Compound, Case, Theory, Remark, ΔE(upright or heaped − flat-lying) [eV]
a 2-atom Ni cluster on β-Si3N4(10-10) with 4.5 NH2 and 4.5 NH per nm², unreacted with the surface, PBEsol, the same calculation in r2SCAN+rVV10 missed its lab check; may include a change of the surface itself; an atom lies within the surface; a lower flat form between the capping groups may have been missed; rests on an intact structure that is metastable against reacting with the surface, -0.24
Pd_4/1T-PtSe₂ (monolayer), unreacted with the surface, PBEsol, the same calculation in r2SCAN+rVV10 missed its lab check, 0.30
a 6-atom Bi cluster on monolayer WS2, unreacted with the surface, HSE06+D3(BJ)//r2SCAN+rVV10, the same calculation in r2SCAN+rVV10 missed its lab check; the program warned about an electronic state, -1.97
Au_5 cluster on TiN(111) with F at 100% of the next-layer N sites, unreacted with the surface, r2SCAN+rVV10, "this method missed its lab check; a larger cell may hold a lower, longer shape; the heaped form may be barely stable, or a saddle; an idealized termination", 0.41
Bi cluster with 4 atoms on Ag(111), unreacted with the surface, RPBE, the same calculation in r2SCAN+rVV10 missed its lab check, 0.91
a 3-atom Pt cluster on bare NiAl(110), unreacted with the surface, r2SCAN+rVV10, this method missed its lab check, 2.14
supported Al_4 cluster on bare RuAl(110), unreacted with the surface, RPBE, "the same calculation in r2SCAN+rVV10 missed its lab check; a larger cell may hold a lower, longer shape", 0.94
a 4-atom Zn cluster on bare GaN(10-10), unreacted with the surface, PBEsol, the same calculation in r2SCAN+rVV10 missed its lab check, 0.77
"a 2-atom Re cluster on bare cubic TaN(100), distorted", unreacted with the surface, r2SCAN+rVV10, "this method missed its lab check; rests on an intact structure that is metastable against reacting with the surface; the slab's magnetism may be an artefact; a soft, vacancy-free slab, unlike the real crystal", 3.02
supported Re_3 cluster on bare MgO(100), unreacted with the surface, rev-vdW-DF2, the same calculation in r2SCAN+rVV10 missed its lab check; the flat form isn't level, -0.14
a 6-atom Bi cluster on bare rutile TiO2(110), unreacted with the surface, HSE06+D3(BJ)//r2SCAN+rVV10, the same calculation in r2SCAN+rVV10 missed its lab check; the program warned about an electronic state; depends on the slab's thickness; the flat form isn't level, -0.77
Mn_4 on bare Si(100)-p(2×2) with tilted (buckled) dimers, unreacted with the surface, r2SCAN+rVV10, "this method missed its lab check; an atom lies within the surface; the heaped form may be barely stable, or a saddle; its magnetic state differs between methods; the flat form isn't level", 0.60
Nb cluster with 4 atoms on Al(111), unreacted with the surface, r2SCAN+rVV10 in VASP, this method missed its lab check; rests on an intact structure that is metastable against reacting with the surface, 0.89
Mn_6 on clean C54 TiSi₂(001), unreacted with the surface, RPBE, "the same calculation in r2SCAN+rVV10 missed its lab check; rests on an intact structure that is metastable against reacting with the surface; the thin slab distorts; the surface is metastable, as it has a lower form", 0.24
Ti_5 cluster on monolayer MoSe₂, unreacted with the surface, rev-vdW-DF2, the same calculation in r2SCAN+rVV10 missed its lab check; rests on an intact structure that is metastable against reacting with the surface, -0.24
W_6 on clean monoclinic ZrO₂(1̄11), unreacted with the surface, HSE06+D3(BJ)//r2SCAN+rVV10, the same calculation in r2SCAN+rVV10 missed its lab check; rests on an intact structure that is metastable against reacting with the surface, -1.01